DFT results

CdZn3O4 (P3m1), neutral Zn-on-Cd antisite (site 2 of 2), 48-atom cell, from the pure elements | r2SCAN | formation energy: -1.20 eV
MgAl$_{2}$ (P$\bar{3}$m1, no. 164), V$_{Mg}$[0] center, supercell of 24 atoms, under aluminum-rich conditions | PET-MAD-S 1.6 (machine-learned potential) | formation energy: 0.89 eV
In$_{2}$GaN$_{3}$ (P3m1, no. 156), V$_{N}$[0] center (site 3 of 6), vs. pure elements, 36 atoms/cell | PET-OMat-S (machine-learned potential) | formation energy: 1.89 eV
bct C (I4/mmm, no. 139), C$_{i}$[0] center, vs. pure elements, 32 atoms/cell | PBE (remark: doubtful: it includes the strain energy of another functional's geometry) | formation energy: 10.44 eV
Ta$_{2}$VN$_{3}$ (P3, no. 143), v$_{V}$[0] center (6-fold site), vs. pure elements, 36 atoms/cell | PBE | formation energy: 3.27 eV
Cd$_{4}$S$_{3}$Se (P3m1, no. 156), V$_{S}$[0] center (site 1 of 3), vs. pure elements, 32 atoms/cell | PBEsol (remark: doubtful: it includes the strain energy of another functional's geometry) | formation energy: 3.05 eV
wurtzite CdTe, Te$_{Cd}$[0] center, supercell of 36 atoms, under cadmium-rich conditions | MACE-MPA-0 (machine-learned potential) | formation energy: 3.06 eV
W2Mo3S3Se7 (Cm), neutral W vacancy (next to 3 S and 3 Se), 30-atom cell, from the pure elements | PBEsol (remark: doubtful: it includes the strain energy of another functional's geometry) | formation energy: 5.73 eV
GeSi$_{5}$N$_{8}$ (I$\bar{4}$, no. 82), V$_{N}$[0] center (next to 3 Si), vs. pure elements, 28 atoms/cell | MACE-MPA-0 (machine-learned potential) | formation energy: 4.32 eV
InGa$_{2}$AlO$_{6}$ (R3, no. 146), Ga$_{In}$[0] center, vs. pure elements, 40 atoms/cell | PBEsol+D3 (remark: doubtful: it includes the strain energy of another functional's geometry) | formation energy: -0.79 eV
ZrTiN$_{2}$ (R$\bar{3}$m, no. 166), B$_{i}$[0] center, vs. pure elements, 28 atoms/cell | SevenNet-0 (machine-learned potential) | formation energy: 2.41 eV
HfTiN$_{2}$ (P4/mmm, no. 123), V$_{Hf}$[0] center, vs. pure elements, 32 atoms/cell | PET-OMat-S (machine-learned potential) | formation energy: 3.11 eV
Ag$_{2}$Na$_{2}$Cl$_{3}$Br (Pmm2, no. 25), Cl$_{Br}$[0] center, +2.4% biaxial strain in the (001) plane of the ordered structure, 32-atom supercell, referenced to the pure elements | LDA (remark: doubtful: it includes the strain energy of another functional's geometry) | formation energy: -0.05 eV
HfNi$_{4}$As$_{2}$ (P4$_{2}$/mnm, no. 136), Hf$_{Ni}$[0] center, vs. pure elements, 28 atoms/cell | PBEsol | formation energy: 0.40 eV
GaP (R$\bar{3}$m, no. 166), V$_{P}$[0] center, +0.75% biaxial (0001) strain, 28-atom supercell, Ga-rich conditions | optB88-vdW (remark: doubtful: it includes the strain energy of another functional's geometry) | formation energy: 1.55 eV
AuCu$_{2}$Sn$_{3}$ (P$\bar{1}$, no. 2), V$_{Cu}$[0] center (site 1 of 3), vs. pure elements, 24 atoms/cell | MACE-MPA-0 (machine-learned potential) | formation energy: 0.23 eV